Computed values

r²SCAN+rVV10 with the gap of HSE06, with independent particles run on La5O6Te3Y (Imm2), gap: HSE06, wavelength: 201, period: 100, width: 30, height: 150 finished: film RI at 201 nm = 2.39, 201 nm k value of the film = 1.28
r²SCAN with the gap of HSE06, with independent particles run on Br6GeHf (R3), gap: HSE06, wavelength: 201, period: 104, width: 31, height: 156 finished: film RI at 201 nm = 2.16, 201 nm k value of the film = 1.21